First-principles data

Within hybrid DFT (HSE06), rhombohedral Sn3PtS7Te in R3m, No. 160 (uniaxial strain ε = +3% along [0001]) is found to have a calculated direct band gap of 1.239 eV, a directionally averaged hole effective mass (harmonic mean) of 0.544 m0, a strain-induced change in total energy of 6.427 meV per atom and an axial stress under uniaxial loading (tensile positive) of 2.898 GPa.
Experimentally, unstrained ZnSe (zincblende, F-43m) has a hole mass of 0.6 m_e. ZnSe in P42/mnm (-1.5% biaxial strain in the (100) plane) was studied in DFT (PBEsol), where its directionally averaged hole effective mass (harmonic mean) equals 0.296 m0, its strain-induced change in total energy equals 1.819 meV per atom and its average of the two in-plane principal stresses (tension taken as positive) equals -0.787 GPa.
Li9BiSb2 in Immm (+1.5% biaxial strain in the (001) plane, other dimensions held) was studied in SevenNet-l3i5 (machine-learned potential), where its strain-induced change in total energy equals 2.212 meV per atom and its average of the two in-plane principal stresses (tension taken as positive) equals 1.258 GPa.
Within DFT (PBEsol), monoclinic SrMgSn2Se4 in P2/m, No. 10 is found to have a cell volume per atom of 26.2 Å^3/atom.
Within LAK, monoclinic ordered Ga0.75Al0.25N in Cm, No. 8 is found to have a directionally averaged hole effective mass (harmonic mean) of 0.545 m0.
In the lab, FeB (Pnma) shows a band gap of 0 eV (a metal, no gap). Within r2SCAN+rVV10, hexagonal iron monoboride (FeB) in P-6m2, No. 187 is found to have a calculated Eg of 0.00 eV.
Within PBEsol+DMFT, CoSe in I4/m is found to have a largest long-lived d-shell local moment in the paramagnetic state of 0.326 μ_B, a maximum equal-time d-shell moment of 1.458 μ_B and a mass enhancement factor of 1.708.
Within DFT (r2SCAN), GeSi13 in Cm (at 1.5 GPa) is found to have a cell volume per atom of 20.0 Å^3/atom.
Within MACE-MPA-0 (machine-learned potential), tetragonal NiCo2Ir2ZnGa2 in P4mm, No. 99 is found to have an incompressibility of 192 GPa.
hexagonal GdHgGa in P6_3/mmc, No. 194 was studied in SevenNet-l3i5 (machine-learned potential), where its incompressibility equals 66 GPa.
Within rSCAN, tetragonal Mg3Y4Ag in P4/mmm, No. 123 is found to have a density of electronic states g(E) within roughly 0.2 eV on either side of the Fermi level of 0.990 states/eV per atom.
In the lab, unstrained CdS (wurtzite, zincblende) shows a hole mass of 0.8 m_e (300 K). Within v2-sregTM, tetragonal cadmium sulfide (CdS) in I-4m2, No. 119 (at the lattice parameters of MnS) is found to have a directionally averaged hole effective mass (harmonic mean) of 0.366 m0.
Within DFT (PBEsol), cubic silica (SiO2) in Ia-3d, No. 230 ((111) in-plane biaxial strain of -1.5%) is found to have a strain-induced change in total energy of 2.197 meV per atom and an average of the two in-plane principal stresses (tension taken as positive) of -1.219 GPa.
Within DFT (PBEsol), Ni6GaAl5 in Cmmm is found to have a softest optical mode frequency at q = 0 (negative if unstable) of 78.98 cm-1.
Within DFT (PBEsol), monoclinic Hf4Ir3Au in Pm, No. 6 is found to have a calculated Eg of 0.00 eV.
Within hybrid DFT (HSE06), tetragonal Rb2SnBr2I2 in I4/mmm, No. 139 (at the lattice parameters of Rb2GeBr2I2) is found to have an average electron effective mass of 0.14 m0.